SCAN gives tetragonal RhTi a density of states within about 0.2 eV of the Fermi level of 1.146 states/eV per atom and a mean Fermi velocity of 3.788 10⁵ m/s. DFT (PBEsol) predicts that La2Ir4GePb3 (P-4m2) has a density of states within about 0.2 eV of the Fermi level of 0.573 states/eV per atom. v2-sregTM predicts that Pt2Ge (P63/mmc) has a density of states within about 0.2 eV of the Fermi level of 0.457 states/eV per atom. HSE06 hybrid DFT gives V2WSiGe5 (P1) (-3.6% uniaxial strain along [010], other dimensions held) a density of states within about 0.2 eV of the Fermi level of 0.269 states/eV per atom, an energy relative to the unstrained cell of 21.34 meV/atom and a uniaxial stress, positive in tension of -13.99 GPa.